Simulation summary

At the revTPSS level, a Li_Pd center (site 2 of 2) in tetragonal WPd3 (space group I4/mmm) (doped with 16.7% lithium) shows a density of states N(E) averaged over approximately EF ± 0.4 eV of 0.734 states/eV per atom. According to DFT-HSE06, a (100)-oriented tetragonal ordered In0.5Al0.5S surface (space group I4/mcm) (3.9 Å thick layer) has an electron affinity of 5.01 eV. At the DFT-HSE06 level, a (100)-oriented tetragonal Ga4AlP4As surface (space group I-4m2) (3.9 Å thick layer) shows an average nearest-neighbor distance ⟨dNN⟩ of 2.296 Å, an extent of the slab's atomic coordinates along the surface normal of 7.155 Å and a shortest interatomic distance of 2.277 Å. At the DFT-r2SCAN level, As substituting for O (site 1 of 5) in BaMgTe2O7 (space group Ama2) (1 in 28) shows a total magnetization of the cell of 1 Bohr magnetons and a maximum local spin moment of 0.470 Bohr magnetons. According to r2SCAN+SOC, a (10-10)-oriented hexagonal La2Rh3Zn surface (space group P6_3/mmc) (14.5 Å thick layer) (remark: doubtful: it includes the strain energy of another functional's geometry) has a specific surface energy of 1.32 J/m^2. According to N12, the (110) surface of CrGeO4 (space group I41md) (8.8 Å film) has a magnetic moment per atom of 0.33 μ_B/atom. At the DFT-HSE06 level, the (100) surface of AcZnAsO (space group P4/nmm) (8.3 Å film) shows an electron affinity of 2.22 eV. At the DFT (LDA) level, a (10-10)-oriented hexagonal beryllium nitride surface (space group P6_3/mmc) (7.4 Å thick layer) shows a VBM depth below vacuum of 4.98 eV. According to WC, Hf4TiN4 (space group I4/m) (remark: doubtful: it includes the strain energy of another functional's geometry) has an E_form of -1.94 eV atom⁻¹. According to MACE-MPA-0 (machine-learned potential), Ru7Ni3 (space group P-6m2) has a G_Hill of 153.6 GPa, a Young's modulus (Voigt–Reuss–Hill average) of 387.9 GPa, a single-crystal elastic constant C11 of 534.3 GPa, a single-crystal elastic constant C12 of 178.2 GPa, a single-crystal elastic constant C13 of 150.2 GPa and a single-crystal elastic constant C33 of 442.4 GPa. According to HSE12, the (10-10) surface of Mg3N2 (space group P63/mmc) (12.0 Å film) has an electron affinity of 2.53 eV. At the PET-MAD-S 1.6+D3(BJ) (machine-learned potential) level, a sheet of SnGeSSe3 (space group Cm) (1 layer) shows a cleavage energy Ecl of 0.32 J/m^2. At the HSEsol level, monoclinic Nb4Au (space group C2/m) shows a density of states N(E) averaged over approximately EF ± 0.2 eV of 0.723 states/eV per atom. At the DFT-r2SCAN level, orthorhombic LiCaBi (space group Pnma) shows a cell volume per atom of 26.0 Å3/atom. At the DFT-HSE06 level, Y8Sn5Bi (space group I-4) shows a density of states N(E) averaged over approximately EF ± 0.4 eV of 0.605 states/eV per atom. According to rMS-RPBEl, 4Hb-tantalum(IV) sulfide has a density of states N(E) averaged over approximately EF ± 0.4 eV of 0.511 states/eV per atom. At the DFT (LDA) level, a neutral Ga_S center in rhombohedral ordered GaSe0.5S0.5 (space group R3m) (simulation box of 28 atoms) (remark: doubtful) shows a total magnetization of the cell of 0.001 Bohr magnetons and a maximum local spin moment of 0.000 Bohr magnetons. According to DFT-r2SCAN, a neutral Pd_Ag center (8-fold site) in orthorhombic PdAgO3 (space group Cmmm) (simulation box of 30 atoms) (remark: doubtful: the average over energy may be far from the value at the Fermi level itself, and can even change the other way) has a density of states N(E) averaged over approximately EF ± 0.4 eV of 0.398 states/eV per atom. According to DFT-r2SCAN, cubic Zr2AgS4 (space group Fd-3m) has a density of states N(E) averaged over approximately EF ± 0.4 eV of 0.400 states/eV per atom. According to HISS, a (110)-oriented tetragonal Zr2MnRh surface (space group P4/mmm) (6.8 Å thick layer) (remark: doubtful) has a work function Φ of 4.02 eV. According to DFT-PBEsol, a Eu_Sr center in cubic SrCa3Mg (space group Pm-3m) (site fraction 1/6) has a density of states N(E) averaged over approximately EF ± 0.4 eV of 1.224 states/eV per atom, a DOS spin polarization near EF of 10.06 %, a total magnetization of the cell of 7.614 Bohr magnetons and a maximum local spin moment of 7.107 Bohr magnetons. At the DFT (LDA) level, a (110)-oriented tetragonal vanadium mononitride surface (space group I4_1md) (5.6 Å thick layer) shows a work function Φ of 3.67 eV. Experimentally, VN (Fm-3m) has a work function of 3.56 eV. According to DFT-PBEsol, trigonal Ga3AlB4N8 (space group P3m1) has a single-crystal elastic constant C13 of 103.9 GPa, a single-crystal elastic constant C33 of 691.9 GPa, a single-crystal elastic constant C44 of 115.5 GPa, a Poisson's ratio (Hill) of 0.266 and a Vickers hardness (empirical model) of 20.81 GPa. At the DFT-PBEsol level, a neutral Vac_Nb center (14-fold site) in trigonal Ta2Nb2W7Mo (space group P3m1) (36-atom supercell, referenced to the pure elements) shows an energy of formation of 4.41 eV. According to DFT-r2SCAN, tetragonal ScCoFeSi2 (space group I-4m2) has a density of states N(E) averaged over approximately EF ± 0.4 eV of 0.534 states/eV per atom. According to r2SCAN+rVV10, a (100)-oriented tetragonal ordered Mg0.6Hg0.4Se surface (space group I-4m2) (6.4 Å thick layer) has a specific surface energy of 0.51 J/m^2. At the HSE12 level, a (100)-oriented tetragonal AgCd2GaS4 surface (space group I-42m) (14.4 Å thick layer) shows a computed Eg^dir of 2.544 eV. When bulk AgCd2GaS4 (orthorhombic, Pmn21) is measured, the optical gap is 2.15 eV (300 K). According to DFT-PBEsol, orthorhombic Ru5Ni5IrCo (space group Imm2) has an E_form of 0.13 eV atom⁻¹. At the HSEsol level, the (11-20) surface of Sc2C (space group P-3m1) (9.9 Å film) shows a density of states N(E) averaged over approximately EF ± 0.2 eV of 0.437 states/eV per atom. At the rSCAN level, a W_Si center in tetragonal dihafnium silicide (space group I4/mcm) (site fraction 1/8) shows a density of states N(E) averaged over approximately EF ± 0.4 eV of 0.619 states/eV per atom. According to r2SCAN+rVV10, tetragonal Cu6MnWSe8 (space group P-4m2) has a maximum local spin moment of 3.587 Bohr magnetons. At the DFT-HSE06 level, a neutral Rh_i center in monoclinic Ba8RhPtAg2 (space group P2/m) (simulation box of 24 atoms) shows a density of states N(E) averaged over approximately EF ± 0.4 eV of 0.497 states/eV per atom.